Computed values

formula; space group; case; functional; remark; ionization potential [eV]; experiment
2H-SnS2; P-3m1; sheet, 1 layer; TPSS; -; 6.8; SnS2 (P-3m1): ionisation energy = 6.44 eV (single crystal, 300 K, slight surface contamination, possible band bending, XPS)
ordered SnS1.5Se0.5; Pm; two-dimensional crystal, 1-layer-thick film; PBEsol+D3(BJ); doubtful; 6.2; -
LaVN2F2(110) surface; Imma; 10.7 Å thick film; PW91; -; 5.3; -
YF3(010) surface; Pnma; 6.9 Å thick film; DFT (PBE); -; 9.1; -